Computed values

At the r2SCAN+rVV10 level, HfCp(NMe2)3 adsorbed on Ru(0001), with a quarter layer of O in hcp hollows (2×2) (non-dissociative adsorption, θ = 0.99 nm⁻²) shows a shortest N_ads–Ru_surf bond distance of 2.23 Å, a shortest Hf_ads–O_surf bond distance of 2.16 Å, a shortest H_ads–Ru_surf bond distance of 1.93 Å, a largest change in Hf-N bond length on adsorption of 0.320 Å, a largest change in Hf-C bond length on adsorption of 0.060 Å and a largest change in C-H bond length on adsorption of 0.060 Å.